| Compound | Symmetry | System | Theory | Remark | Magnetization M [Bohr magnetons per atom] |
|---|---|---|---|---|---|
| VSb3Se8 | R-3m, No. 166 | 2D form, 1L | LDA | - | 0.1 |
| thortveitite-type Co2P2O7 (110) | - | 15.0 Å thin film | PBEsol | doubtful: the cell isn't fully relaxed | 0.5 |
| Ga5CuFeBa | C2/m, No. 12 | - | r2SCAN | - | 0.2 |
| Al3MnSc4 | P4/mmm, No. 123 | - | r2SCAN | - | 0.4 |
| ZnRhFeTa (110) | F-43m, No. 216 | 8.5 Å thin film | vdW-DF | - | 0.2 |
| MnFe2Ni3 | P4/nmm | (100) surface, 10.4 Å film | HSE06 | - | 2.0 |
| AlB2-type CrB2 (10-11) | P6/mmm, No. 191 | 3.9 Å thin film | PBEsol | - | 0.2 |
| Sn2VS4Se2 | C2/m, No. 12 | 2D form, 1L | BEEF-vdW | - | 0.1 |
| CoNi2Cu | I4/mmm | - | WC | - | 0.7 |
| RuTaO4 (110) | I41md, No. 109 | 9.6 Å thin film | HSE06 | - | 0.2 |
| Gd2B3C2 (010) | Cmmm, No. 65 | 20.5 Å thin film | HSE06 | - | 2.1 |
| Zn2AuPd6 | - | film, in (010) orientation,, ~11 Å slab cut parallel to {001} of the tetragonal parent structure, with Ni occupying the outermost Pd sites | HSE06 | - | 0.3 |
| AmOCl | P4/nmm | (101) surface, 10.2 Å film | r2SCAN | - | 2.0 |
| BaVAs2O8 | C2/m | (100) surface, 8.2 Å film | r2SCAN | - | 0.1 |
| Cu8Au | - | film, in (101) orientation,, t_film ≈ 10 Å, surface ∥ parent {311}_cubic, outermost Cu → Mn | r2SCAN | - | 1.0 |
| AlCo2Si | - | film, in (110) orientation,, thickness t ≈ 8 Å (ordered-cell indices), Ga substitution at the outermost Al sites | HISS | - | 0.4 |
| tetragonal Fe2BaAs2 (101) | I4/mmm, No. 139 | 7.5 Å thin film | PBEsol | - | 0.6 |
| Mn2Fe3Pt2Ni3 | P4mm | (110) surface, 7.3 Å film | PBEsol | not the ground state | 1.9 |
| Cr2Sr3O8 (100) | C2, No. 5 | 12.9 Å thin film | SOGGA | - | 0.2 |
| Ni2PtF8 | C2/m | (110) surface, 10.8 Å film | r2SCAN+rVV10 | not the ground state | 0.4 |
| Y2Fe2CSn2 | C2/m | (010) surface, 8.1 Å film | PBEsol | - | 0.3 |
| Mn2La2CGe2 (010) | C2/m, No. 12 | 10.2 Å thin film | SOGGA | doubtful | 0.3 |
| Ga2Co2Sr (100) | I4/mmm, No. 139 | 4.1 Å thin film | r2SCAN | - | 0.7 |
| CuUPO | P4/nmm, No. 129 | - | PBEsol+SOC | - | 0.4 |